DFT results

With RPBE, we obtain for Ti at the interface of a Σ13 (431)[-111] symmetric tilt bicrystal of fcc Cu (1.02 solute atoms/nm²) (remark: the same calculation in r2SCAN missed its lab check) a lowest segregation energy E_seg,min with respect to the most stable solute site in bulk Cu (negative if bound) of -0.49 eV.